Simulation summary

- a free-standing (001) film of 6 cation layers cut from polar orthorhombic (Pca21) Hf0.5Zr0.5O2, polar axis c, Hf and Zr in alternate planes, 1×2 cell, with 2 × (OH⁻ added on the positive face and H⁺ added on the negative face) per 53 Å² cell: PBEsol on r²SCAN+rVV10 geometries (remark: not checked against measurements; sensitive to the arrangement of H) E_vac(P+ face) − E_vac(P− face) 0.92 eV
- MeCHO adsorbed on amorphous SiO2 with 4.1 F per nm², intact molecule, surface coverage 0.69 nm^-2: HSE06-D3//r²SCAN+rVV10 (remark: not checked against measurements; one small patch, and a learned potential made the glass; the surface is metastable, as it has a lower form; at best metastable, as a reacted form is lower in r2SCAN+rVV10) binding energy to the surface (negative if bound) -0.48 eV
- In-Ga-Zn oxide (amorphous, 1:2:1 metal atomic ratio), In atom (bonded to 4 O; to 5 O without the defect; 1.78 Å from the defect) at an O vacancy (charge +2; the missing O was bonded to 1 In and 2 Ga; nearest metals In at 1.8 Å, Ga at 2.1 Å, Ga at 2.9 Å, Zn at 3.2 Å and Ga at 3.3 Å): r²SCAN (remark: such values missed their lab check, which had only other elements; a learned potential made the glass) indium-115 quadrupolar coupling C_Q -367 MHz, electric field gradient asymmetry parameter 0.41
- monoclinic ZrO2 in P21/c, Sr on Zr's site: DD-RSH-CAM (remark: this charge state isn't settled) nearest-neighbour Sr–O distance, charge state -2 2.28 angstrom, displacement of Sr from the lattice site in charge state -2 0.11 angstrom
- AlF3 adsorbed on Al-terminated Al3Ta(110): optB88-vdW//rev-vdW-DF2 (remark: the same calculation in rev-vdW-DF2 missed its lab check) ΔE_ads (negative for stable adsorption) -2.41 eV, ΔE_f (vs. Al(s), HF(g), H2(g)) -6.48 eV
- diamond cubic Si, N at an interstitial site, charge 0, spin 1/2, about Cs symmetry, nucleus: Si with 1 N at 1.77 Å and 3 Si at 2.33 to 2.46 Å, 3.01 Å from the atom with the most spin: r²SCAN on HSE06 geometries (remark: the isotropic part lacks core polarization) ²⁹Si isotropic hyperfine coupling constant -58.6 MHz, silicon-29 dipolar hyperfine coupling constant (A∥ − A_iso)/2 -1.39 MHz
- Hf0.5Zr0.5O2 (polar orthorhombic Pca2₁) doped with Al on 6.25% of the cation sublattice and charge-balanced by vacancies on 1.56% of O sites, film constrained in plane to the (001) net of the polar phase, biaxially strained by 0%, own lowest-energy orientation, alloy modeled by one Hf15Zr15Al2O63 SQS: r²SCAN (remark: not checked against measurements) shortest axis of the pseudocubic unit cell 5.030 angstrom, middle pseudocubic lattice parameter 5.065 angstrom, maximum pseudocubic lattice parameter 5.261 angstrom
- In-Ga-Zn oxide (amorphous, 4:2:3 metal atomic ratio), In atom (bonded to 6 O at 2.09 to 2.47 Å), pristine structure from quench run 3: LAK on r²SCAN geometries (remark: such values missed their lab check, which had only other elements; a learned potential made the glass) indium-115 quadrupolar coupling C_Q -230 MHz